Simulation summary

α-Ti (P6₃/mmc, No. 194), substitutional germanium / PBEsol (remark: this method missed its lab check) / formation energy change ΔE_form for a -1.5% hydrostatic change in cell volume -50 meV / formation energy change ΔE_form for a +1.5% hydrostatic change in cell volume 49 meV / change in defect formation energy at -2% biaxial strain in the (001) plane -100 meV / change in defect formation energy at +2% biaxial strain in the (001) plane 76 meV / change in defect formation energy at -1% strain under uniaxial stress along [100] -14 meV / change in defect formation energy at +1% strain under uniaxial stress along [100] 13 meV
amorphous indium gallium oxide with an atomic In:Ga ratio of 1:5, Ga atom (bonded to 4 O; 3.64 Å from the defect) at an O vacancy (charge 0; the missing O was bonded to 3 Ga; nearest metals Ga at 1.5 Å, Ga at 1.8 Å, Ga at 2.1 Å, Ga at 3.2 Å and Ga at 3.5 Å) / LAK on r2SCAN geometries (remark: such values missed their lab check; a learned potential made the glass) / C_Q(⁷¹Ga) -20.0 MHz
gaseous CHCNH2, at 10 Pa with 100 Pa N₂ as the bath gas / unimolecular rate theory on CCSD(T)//PBE0-D3(BJ) (remark: the same calculation in ωB97M-V missed its lab check on main-group rates; faster routes may be missing) / log₁₀ k_uni,tot (s⁻¹), upper bound for one-step decomposition at T = 100 °C -34.7 / log₁₀ k_uni,tot (s⁻¹), upper bound for one-step decomposition at T = 200 °C -24.3 / log₁₀ k_uni,tot (s⁻¹), upper bound for one-step decomposition at T = 300 °C -17.6 / log₁₀ k_uni,tot (s⁻¹), upper bound for one-step decomposition at T = 400 °C -13.0
Mn at the Σ9 (114)[1-10] symmetric tilt grain boundary in bcc Mo, substituting for Mo, 1.19 solute atoms per nm² / LDA + Landauer transport (remark: the same calculation in r2SCAN missed its lab check on pure metals' clean boundaries; what a magnetic solute adds depends strongly on the functional; the functionals differ on the solute's moment; may not be converged; its magnetic state is unsure) / change in specific resistance relative to the clean grain boundary -0.016 fΩ m² / area-specific resistance 0.809 fΩ m² / R̄ 51.0 % / Landauer conductance per unit area 0.6299 ×10¹⁵ S/m²
bare TiN(100), reaction Ru(EtCp)2 → C14H17Ru* + H* (by C-H scission, on the surface's metal atoms; Ru(EtCp)2 = bis(ethylcyclopentadienyl)ruthenium), 1.16 nm² cell / rev-vdW-DF2//r2SCAN+rVV10 (remark: r2SCAN+rVV10 missed its lab check on barriers; crowded by its periodic images; its electronic state is in doubt) / activation energy Ea referenced to the adsorbed state 1.35 eV
alpha-Al₂O₃ (R3̄c, No. 167), carbon–carbon complex (C_Al–C_Al), charge +2, atom: Al with 6 O at 1.79 to 2.26 Å, 3.1 Å from the defect / r2SCAN / Al Bader charge q (ground state) 2.50 e / Δq_Bader(Al) relative to the pristine bulk -0.01 e
a-InGaZnO₄ with 6.9 OH/nm², reaction O-In(acac)2* + H2O → O-In(OH)(acac)* + Hacac (co-reactant's ligand exchange; following O-H* + In(acac)3 → O-In(acac)2* + Hacac; the grafted In is bonded to two O of the surface), surface cell area 1.16 nm² / r2SCAN+rVV10 (remark: this method missed its lab check on barriers; a higher saddle may lie on the way; one patch of a glass that a learned potential made) / Ea (relative to the adsorbed state) 1.05 eV / energy of the transition state above the separated reactants 0.10 eV / reverse barrier from an intermediate 0.10 eV / overall kinetic barrier for reaction and desorption (largest cumulative climb between any state and a later one) 2.25 eV
AbA-BcB-AbA-stacked 3-layer MoSe₂, stacking written from the bottom layer up, anion sites capitalized, field D/ε0 applied normal to the layers, positive toward the top, no relaxation in the field / r2SCAN+rVV10 (remark: not checked against measurements) / frozen-ion polarizability normal to the layers per area divided by the vacuum permittivity ε_0 (slope of potential jump vs. field) 16.73 Å
amorphous mixed oxide of indium, gallium and zinc in the atomic proportions 2:1:3, O atom (bonded to 1 In and 3 Zn at 1.92 to 2.18 Å), quenched, defect-free, sample ID 2 / r2SCAN with semicore states (remark: such values missed their lab check; a learned potential made the glass; the sign means little, as η is near 1) / ¹⁷O quadrupole coupling C_Q (eQV_zz/h) 3.02 MHz
intermediate in the aqueous cleavage of the Si-O bond of Si(OH)3-OGa(OH)2(H2O) (a cluster model of a silicate of Ga) by OH⁻, 3 further explicit waters, etchant at 1 mol/L, associative path; at this point: adduct / B3LYP-D4/C-PCM / internuclear distance of the scissile Si–O bond to the leaving group 1.845 Å
fluorinated rutile SnO2(110), with 9.3 F per nm², reaction Sn(acac)* + F* + Sn(acac)2(g) → Sn(acac)2* + SnF(acac)(g) at a top Sn atom (originally bonded to 5 O and 1 F), 1.29 nm² cell / rev-vdW-DF2//r2SCAN+rVV10 (remark: not checked against measurements; a state may be metastable; sensitive to the slab's thickness) / reaction energy of ligand uptake 0.82 eV
phosphorus-doped oxide (PSG) with 1 P per 8 Si (Si₃₂P₄O₇₄ cell), reaction P=O + NH3 → P(NH2)-OH of one molecule with one P=O bond, at one 1.45 Å bond picked for a low transition state and for a low product, with the attacked P bonded to 4 O, and the double bond's O to 1 P, with the molecule beside it, before it reacts / r2SCAN+rVV10 (remark: the glass is a bond-switching model; other bonds change too) / distance from the attacked P to the double bond's O 1.45 Å / interatomic distance from the attacked P center to the N of the reacting molecule 3.61 Å / N(molecule)–H(transferred) distance 1.03 Å / distance from the double bond's O to the transferred H 1.91 Å